Computed values

Within DFT (PBE), a neutral Ti interstitial in TiSiC2 in R3m (28-atom cell, from the pure elements) is found to have a formation energy E_f of 2.22 eV. A neutral chlorine vacancy in ZrBrCl in P4/nmm (24-site supercell, all Δμ = 0 relative to the elemental phases) was studied in DFT (PBE), where its formation energy E_f equals 0.30 eV. An isolated sheet of ScSbSeTe2 in R3m (2 monolayers) was studied in DFT-LDA (remark: doubtful: so small a gap may close between the k-points), where its calculated energy gap equals 0.03 eV. An iodine substitutional on tellurium in Hf2SSe2Te in P3m1 (1 out of 4) was studied in rVV10 (remark: doubtful), where its electronic density of states near the Fermi level (within about 0.4 eV) equals 0.218 states/eV per atom. Within DFT (PBE), a neutral yttrium vacancy in Ni2YLaC4 in Pmm2 (simulation box of 32 atoms) is found to have an average outward relaxation of the first-neighbor shell around the defect of 0.145 angstrom and a greatest distance moved by any host atom of 0.248 angstrom. Within DFT (r2SCAN), the (100) ordered Ge0.5Si0.5O2 surface in Pmn21 (film 8.3 angstroms in thickness) (remark: doubtful: it includes the strain energy of another functional's geometry) is found to have a surface energy σ of 2.32 J m⁻². Within PBE+D3(BJ), a neutral silicon vacancy (site 3 of 3) in SnGe2Si3N8 in Pm (28-site supercell, all Δμ = 0 relative to the elemental phases) (remark: doubtful: it includes the strain energy of another functional's geometry) is found to have a formation energy E_f of 10.49 eV. the (001) NbLuO4 surface in P2/c (film 10.5 angstroms in thickness) was studied in AM05 (remark: doubtful: it includes the strain energy of another functional's geometry), where its surface energy σ equals 1.05 J m⁻². Within DFT-LDA, AlN in F-43m (remark: doubtful: it includes the strain energy of another functional's geometry) is found to have a heat of formation of -1.71 eV per atom. In experiments on AlN (hexagonal, P63mc), the formation enthalpy is -318.6 kJ/mol. Within DFT (PBEsol), the (100) surface of Ga5P2As2Sb in Imm2 (8.0 Å film) is found to have a calculated energy gap of 0.57 eV. Within DFT (PBEsol), the (110) LaO surface in Fm-3m (film 7.2 angstroms in thickness) is found to have a mean nearest-neighbour (NN) spacing of 2.435 angstrom, a slab thickness d between the centres of the outermost atoms of 5.390 angstrom and a minimum nearest-neighbour distance of 2.406 angstrom. Au2MgZnPt8 in Cm was studied in DFT (PBE), where its electronic density of states near the Fermi level (within about 0.4 eV) equals 0.714 states/eV per atom. Within DFT (PBE), Cr substituting for Nb in TiNbCo4 in F-43m (1 in 4) is found to have an a of 6.655 angstrom, a mean dopant-site bond length (CN = 16) of 2.763 angstrom and a relative change in volume per atom of -1.193 %. Within DFT (PBE), the (11-20) AlGaInAs3 surface in P3m1 (film 8.3 angstroms in thickness) is found to have a calculated smallest direct gap of 1.155 eV. In3AlSc6N10 in Amm2 was studied in DFT (PBE), where its cell volume per atom equals 11.8 Å3/atom. A neutral barium vacancy in ZrTaBa2O6 in P4/mmm (simulation box of 30 atoms) was studied in DFT (PBEsol), where its electronic density of states near the Fermi level (within about 0.4 eV) equals 0.095 states/eV per atom.